## gas-phase reaction SnH3 → SnH2 + H
PBE0-D3(BJ) results
Sn-H distance to the leaving ligand in the reactant: 1.716 Å
total Wiberg-Mayer bond order to the leaving ligand: 0.96
relaxed force constant of the bond that breaks: 209 N/m
Bader charge on the leaving ligand in the reactant: -0.34 e
electronic dissociation energy to unrelaxed fragments: 241 kJ/mol

## gas-phase reaction SnH3Br → SnH2Br + H
PBE0-D3(BJ) results
Sn-H distance to the leaving ligand in the reactant: 1.702 Å
total Wiberg-Mayer bond order to the leaving ligand: 0.93
relaxed force constant of the bond that breaks: 226 N/m
Bader charge on the leaving ligand in the reactant: -0.32 e
electronic dissociation energy to unrelaxed fragments: 312 kJ/mol

## the gas-phase reaction SnH2F2 → SnHF2 + H
PBE0-D3(BJ) results
Sn-H distance to the leaving ligand in the reactant: 1.695 Å
total Wiberg-Mayer bond order to the leaving ligand: 0.90
relaxed force constant of the bond that breaks: 234 N/m
Bader charge on the leaving ligand in the reactant: -0.29 e
electronic dissociation energy to unrelaxed fragments: 310 kJ/mol

## gas-phase reaction SnHMe3 → SnMe3 + H
PBE0-D3(BJ) results
Sn-H distance to the leaving ligand in the reactant: 1.722 Å
total Wiberg-Mayer bond order to the leaving ligand: 0.92
relaxed force constant of the bond that breaks: 208 N/m
Bader charge on the leaving ligand in the reactant: -0.38 e
electronic dissociation energy to unrelaxed fragments: 324 kJ/mol

## the gas-phase reaction SnHBr3 → SnBr3 + H
PBE0-D3(BJ) results
Sn-H distance to the leaving ligand in the reactant: 1.698 Å
total Wiberg-Mayer bond order to the leaving ligand: 0.86
relaxed force constant of the bond that breaks: 228 N/m
Bader charge on the leaving ligand in the reactant: -0.27 e
electronic dissociation energy to unrelaxed fragments: 280 kJ/mol

## the gas-phase reaction SnH2Cl2 → SnHCl2 + H
PBE0-D3(BJ) results
Sn-H distance to the leaving ligand in the reactant: 1.697 Å
total Wiberg-Mayer bond order to the leaving ligand: 0.90
relaxed force constant of the bond that breaks: 231 N/m
Bader charge on the leaving ligand in the reactant: -0.29 e
electronic dissociation energy to unrelaxed fragments: 303 kJ/mol

## gas-phase reaction SnH3(NEt2) → SnH2(NEt2) + H
PBE0-D3(BJ) results
Sn-H distance to the leaving ligand in the reactant: 1.719 Å
total Wiberg-Mayer bond order to the leaving ligand: 0.91
relaxed force constant of the bond that breaks: 208 N/m
Bader charge on the leaving ligand in the reactant: -0.36 e
electronic dissociation energy to unrelaxed fragments: 304 kJ/mol